optB88-vdW//rev-vdW-DF2 run on elementary step CH₃CH₂OH* → CH₃CHOH* + H* on Ru(0001) precovered with 1.9 cyclopentadienyl groups per nm², periodic surface cell of 1.59 square nanometres (remark: the same calculation in rev-vdW-DF2 missed its lab check on clean surfaces' barriers; any barrier to entering the layer is left out) finished: energy of the transition state relative to the gas-phase reactant = 0.08 eV
RPBE//rev-vdW-DF2 run on decomposition Mo((CH₃)₃CN)2(N(CH₃)₂)2(a) → Mo((CH₃)₃CN)(N(CH₃)₂)2(a) + (CH₃)₃CN(a) on pre-covered Mo(110), 5.7 CH₃ nm⁻², periodic surface cell of 1.75 square nanometres (remark: getting through the layer probably has a higher barrier) finished: energy of the transition state relative to the gas-phase reactant = 5.01 eV
optB88-vdW//rev-vdW-DF2 run on surface reaction H₂O₂_ads → OOH_ads + H_ads on Ir(111) with 2.9 × 10¹⁴ cm⁻² of preadsorbed CH₂CHCH₂, periodic surface cell of 1.03 square nanometres (remark: the same calculation in rev-vdW-DF2 missed its lab check on clean surfaces' barriers; any barrier to entering the layer is left out) finished: energy of the transition state relative to the gas-phase reactant = -0.05 eV